DFT results

We ran r²SCAN0 on a $\mathrm{Zn_{In}}$ center (next to 1 As and 3 Sb) in InAl$_2$As$_2$Sb (space group P3m1) (1 in 8) and found that its theoretical largest E$_g$ near the Fermi energy is 0.324 eV and its theoretical electronic gap between occupied and empty levels is 0.000 eV.
We ran SOGGA on a neutral $\mathrm{V_{I}}$ center (next to 2 Ag) in BaAgI$_3$ (space group C2/m) (30-atom cell) (remark: doubtful: the moment doesn't fit the electron count, so bands are partly filled on this k-mesh) and found that its theoretical largest E$_g$ near the Fermi energy is 2.051 eV and its theoretical electronic gap between occupied and empty levels is 0.000 eV.
We ran PET-OMat-S+D3(BJ) (machine-learned potential) on a v_Br^0 center (site 8 of 8) in calcium hafnium thorium bromide (Ca2HfThBr12) (space group #25) (32-atom cell, chemical potentials of the pure elements) and found that its energy of formation is 2.85 eV.
When the NbN(110) surface (space group I4$_1$md) (4.1 Å film) is calculated with DFT (LDA), the workfunction is 3.20 eV. In the lab, NbN (phase not stated) shows a work function of 3.92 eV.
We ran PET-OMAD-S (machine-learned potential) on the (110) surface of CaSn2S3 (space group I4/mmm) (11.4 Å film) and found that its surface energy per unit area is 0.21 J/m².
We ran DFT (PBEsol) on the Zn$_2$OS(110) surface (space group I$\bar{4}$2d) (5.2 Å film) and found that its electron affinity (EA) is 4.08 eV.
We ran PBEsol0 on a $\mathrm{Be_{In}}$ center in delafossite CuInO$_2$ (space group R$\bar{3}$m) (1 in 7) and found that its theoretical largest E$_g$ near the Fermi energy is 1.183 eV, its theoretical electronic gap between occupied and empty levels is 0.000 eV, its total magnetization of the cell is 1 μ_B and its largest on-site spin moment is 0.283 μ_B.
When the Ag$_4$SnSe$_5$(001) surface (space group I4/m) (10.9 Å film) is calculated with DFT (LDA) (remark: doubtful: it includes the strain energy of another functional's geometry), the surface energy per unit area is 0.50 J/m².
We ran SevenNet-l3i5+D3(BJ) (machine-learned potential) on Pt substituting for S (site 1 of 2) in S (space group P32) (1 in 27) and found that its energy of substitution is 0.63 eV.
We ran evGW0@r²SCAN on a free-standing 2D crystal of Ga$_2$SeS (space group P2/m) (1 layer) and found that its theoretical smallest direct gap is 4.368 eV.
When MgCd$_3$STe$_3$ (space group R3m) is calculated with DFT (LDA), the theoretical VBM–CBM gap is 0.42 eV.
When a $\mathrm{Sb_{Sn}}$ center (site 1 of 3) in TiFe$_6$Sn$_6$ (space group P6/mmm) (1 in 18) is calculated with DFT (r2SCAN) (remark: not the ground state), the DOS near E$_F$ (about ±0.4 eV) is 0.446 states/eV per atom, the electron spin polarization in an energy window around E$_F$ is -26.49 %, the total magnetization of the cell is 46.28 μ_B and the largest on-site spin moment is 2.671 μ_B.
When Zr$_4$O$_4$Te$_3$S (space group I4mm) is calculated with MACE-MPA-0+D3(BJ) (machine-learned potential) (remark: doubtful: it relaxed to a cell whose proportions differ from the given one's by over 8%), the Hill shear modulus is 50.20 GPa, the modulus of elasticity (Hill average) is 126.6 GPa, the highest zone-center phonon frequency of the computed cell is 613.5 1/cm, the mixing energy relative to ZrOTe and ZrOS in the P4/nmm structure is 37.46 meV/atom and the Poisson's ratio from the Hill-averaged bulk and shear moduli is 0.261.
When a $\mathrm{C_{B}}$ center in In$_2$Ga$_2$BAs$_5$ (space group I$\bar{4}$m2) (1 in 5) is calculated with DFT (r2SCAN), the theoretical largest E$_g$ near the Fermi energy is 0.277 eV and the theoretical electronic gap between occupied and empty levels is 0.000 eV.
When Cr substituting for Hf in rock-salt HfC (space group Fm-3m) (1 in 16) is calculated with DFT (r2SCAN) (remark: doubtful), the total magnetization of the cell is 2.585 μ_B.
We ran hybrid DFT (HSE06) on a neutral $\mathrm{V_{O}}$ center in Ti$_5$Ge$_3$O (space group P6$_3$/mcm) (36-atom cell, from the pure elements) (remark: doubtful: it includes the strain energy of another functional's geometry) and found that its energy of formation is 4.66 eV.